Computed values

Formula  Symmetry  Functional  Calculated density [g/cm3]  ⟨d_NN⟩ [Å]  Lattice parameter a [Å]  Lattice constant c [Å]  Mean Se-site bond distance (CN = 6) [Å]
Hf5ZrSe3  R3  r2SCAN  10.65  2.743  6.039  18.07  2.749